Calculated properties

1. bare (110) face of tungsten, H2 adsorbed on a full inhibitor layer of butanethiol (bound by BuSH → C4H9* + S* + ½ H2; 2.7 per nm²), 1.48 nm² cell: RPBE//r2SCAN+rVV10 (remark: r2SCAN+rVV10 missed its lab check on layers' densities and losses) molecular adsorption energy (negative if bound) 0.04 eV
2. β-Si3N4(0001) with 6.0 OH and 6.0 NH per nm², MoOF4 adsorbed, 1.50 nm² cell: r2SCAN+rVV10 (remark: not checked against measurements; includes a surface proton's move; the slab has a lower form) molecular adsorption energy (negative if bound) -1.18 eV
3. clean TiN(100), bis(cyclopentadienyl)ruthenium adsorbed on a full inhibitor layer of aniline (bound by aniline → C6H6N* + ½ H2; 4.5 per nm²), 1.78 nm² cell: r2SCAN+rVV10 (remark: not checked against measurements; its electronic state is in doubt) molecular adsorption energy (negative if bound) -0.56 eV
4. a-SiO₂ with a surface OH coverage of 4.1 per nm², TiBr4 adsorbed, 1.45 nm² cell: ωB97M-V//r2SCAN+rVV10 (remark: not checked against measurements; one patch of a glass that a learned potential made; the reference surface relaxed to a lower form; the slab has a lower form) molecular adsorption energy (negative if bound) -0.75 eV